We ran HSE06 hybrid DFT on Li substituting for Au (next to 5 Au, 4 Ca and 1 Sc) in CaScAu4 (P4/mmm) (1 in 16) and found that its density of states within about 0.4 eV of the Fermi level is 0.403 states/eV per atom.
We ran HSE06 hybrid DFT on a neutral Ca vacancy in Sr3CaZn2 (P4/mmm) (24-atom cell) and found that its density of states within about 0.4 eV of the Fermi level is 0.731 states/eV per atom.